HSE06 on r²SCAN geometries gives an H atom (of a hydroxyl; nearest O at 0.981 and 2.16 Å; its O has Ga at 1.97 Å (which has 4 O), In at 2.14 Å (5 O), Zn at 2.47 Å (4 O)) at interstitial H (charge +1; as a hydroxyl; nearest metals Ga at 2.4 Å, In at 2.7 Å, Zn at 2.9 Å, In at 2.9 Å and Zn at 3.2 Å) in amorphous InGaZnO4 of low density (4.75 g/cm³) (remark: such values missed their lab check, which had only other elements; a learned potential made the glass) a quadrupole coupling C_Q of ²H of 0.250 MHz and a field-gradient asymmetry η of 0.09.